{"compound": "Fe2Ni", "space_group": "C2/m", "system": "-1% biaxial strain in the (001) plane", "method": "DFT-PBEsol", "volume [Å³/atom]": 10.8}
{"compound": "GdGa2Al", "space_group": "R-3m", "method": "PBE+U", "volume [Å³/atom]": 19.9}
{"compound": "Lu4GaNbO10", "space_group": "Cc", "method": "DFT-PBE", "formation energy [eV atom⁻¹]": -3.02}
{"compound": "Mg2Sn2Se3S", "space_group": "I4/mmm", "system": "at 1 GPa", "method": "r2SCAN+rVV10", "computed band gap [eV]": 0.00}
{"compound": "CrVS4", "space_group": "P-6m2", "system": "+0.75% biaxial strain in the (0001) plane", "method": "PBE+D3(BJ)", "out-of-plane strain ε⊥ for the (0001) orientation [%]": -0.293}
{"compound": "GeSe", "system": "sheet, on the lattice of GeS", "method": "HSE06@PBE", "electron affinity (EA) [eV]": 3.45}
{"compound": "MgSnTa2O8", "space_group": "Amm2", "system": "on the lattice of MgSnV2O8", "method": "DFT-PBE", "mean NN distance [Å]": 1.921, "mean distance d_avg of the 6 nearest atoms from the Ta site [Å]": 1.988}
{"compound": "Ge3Si3N8", "space_group": "Pm", "system": "-2.25% uniaxial strain along [010]", "method": "DFT (LDA)", "remark": "doubtful", "effective mass of electrons [mₑ]": 0.61}
{"compound": "Rb4PtPdF12", "space_group": "R-3m", "system": "-0.8% biaxial strain in the (0001) plane", "method": "DFT-PBE", "strain energy per atom [meV atom⁻¹]": 0.257, "avg. in-plane stress (+ = tension) [GPa]": -0.211}
{"compound": "MgBeO2", "space_group": "P3m1", "system": "+0.5% uniaxial strain along [1-100]", "method": "DFT-PBEsol", "avg. transverse strain εT [%]": -0.160}
{"compound": "Heusler ScCu2In", "space_group": "Fm-3m", "method": "DFT (LDA)", "computed band gap [eV]": 0.00}
{"compound": "Ni4InGaSn2", "space_group": "Pmmm", "method": "PET-OMat-S (machine-learned potential)", "remark": "without LO-TO splitting", "top zone-centre optical mode [cm^-1]": 210}